Calculated properties

Within GFN1-xTB (tight binding), 27H-silicon carbide (space group P3m1) (-0.5% (0001) biaxial strain) is found to have a calculated minimum direct band gap of 3.006 eV. When unstrained SiC (3C, F-43m) is measured, the smallest direct gap is 6.0 eV (298 K).
Within PBE0, Ba₄Bi₂S (space group I4/mmm) (at a pressure of 4.5 GPa) is found to have a calculated minimum direct band gap of 1.615 eV.
Na₂LiCu₃C₆ (space group R32) was studied in HSE06, where its calculated minimum direct band gap equals 3.035 eV and its median optical excitation energy equals 6.565 eV.
SnZnSSe (space group P3m1) (+3% (0001) biaxial strain) was studied in DD-RSH-CAM, where its calculated minimum direct band gap equals 1.297 eV.
Within r2SCAN+D3(BJ), RbHgCO₃F (space group P-6m2) is found to have a calculated minimum direct band gap of 0.680 eV.
SrHfN₂O₈ (space group P-3) was studied in PBEsol, where its calculated minimum direct band gap equals 3.973 eV.
Fr₄NaAg₃S₄ (space group C2/m) (at a pressure of 4 GPa) was studied in HSE06, where its calculated minimum direct band gap equals 3.099 eV.
CO2 (space group R-3c) (at 1 GPa) was studied in HSE06+D3, where its calculated minimum direct band gap equals 8.577 eV and its median optical excitation energy equals 11.52 eV.
Within HSE06, lithium cyanide (space group Pnma) is found to have a calculated minimum direct band gap of 7.406 eV.
Within evGW0@r2SCAN, Zn₃SSe₂ (space group P3m1) is found to have a calculated minimum direct band gap of 2.833 eV.
Cs2Hg2Br2I3Cl (space group Pm) (-0.8% uniaxial strain along [001]) was studied in r²SCAN, where its calculated minimum direct band gap equals 2.534 eV.
Within HSE06, tetragonal silver indium selenide (+0.8% [001] uniaxial strain) is found to have a calculated minimum direct band gap of 0.986 eV, a median optical excitation energy of 5.446 eV, a strain energy Es of 0.141 meV/atom and a uniaxial stress (+ tensile, − compressive) of 0.191 GPa. When unstrained AgInSe2 (chalcopyrite, I-42d) is measured, the band gap is 1.24 eV.